Computed values

[r2SCAN] NaFeP (space group P4/nmm, no. 129): energy of formation = -0.40 eV per atom